Simulation summary

| Compound | Symmetry | Case | measured | Method | Result |
|---|---|---|---|---|---|
| orthorhombic Sn2MgO3 | Pmn21 | (001) in-plane biaxial strain of -1% | - | r2SCANh | calculated minimum direct band gap 2.170 eV; median energy of optical excitations 4.905 eV |
| rhombohedral Cd2Zn3STe4 | R3m | - | - | hybrid DFT (HSE06) | calculated minimum direct band gap 1.057 eV |
| BaAgAlF6 | P312 | at 6 GPa | - | mTASK | calculated minimum direct band gap 5.611 eV |
| triclinic Ag4SiGeS6 | P1 | +2% [100] uniaxial strain, lateral dimensions fixed | - | DFT (PBEsol) | calculated minimum direct band gap 0.596 eV |
| orthorhombic Cd2AsN3 | Cmc21 | - | - | DD-r2SCANH | calculated minimum direct band gap 2.106 eV |
| tetragonal MgCdSe2 | I-42d | - | - | r2SCANh | calculated minimum direct band gap 2.671 eV |
| Li2Ga2Se3Te | C2 | on the lattice of Li2Ga2S3Te | - | hybrid DFT (HSE06) | calculated minimum direct band gap 3.137 eV |
| PoBiBr | P3m1 | +1% uniaxial strain along [11-20] | - | HSE06+D3 | calculated minimum direct band gap 1.217 eV; median energy of optical excitations 3.862 eV; elastic strain energy -0.350 meV atom⁻¹; uniaxial stress (tension positive) 0.402 GPa |
| t-HfO2 | - | sheared by +3% between the [001] and [110] axes | unstrained HfO2 (phase not stated): smallest direct gap = 5.9 eV | hybrid DFT (HSE06) | calculated minimum direct band gap 6.476 eV; elastic strain energy 0.707 meV atom⁻¹; shearing stress (τ) 0.701 GPa |
| orthorhombic KAlO2 | - | (001)-plane biaxial strain: +1.6%, cell clamped out of plane | - | r2SCAN+rVV10 | calculated minimum direct band gap 4.698 eV |
| MgPb2S2Se | I4mm | - | - | DFT (r2SCAN) | calculated minimum direct band gap 1.320 eV |
| Ba2UZnO6 | Fm-3m | +4.5% biaxial strain in the (001) plane, other dimensions held | - | HISS | calculated minimum direct band gap 4.479 eV |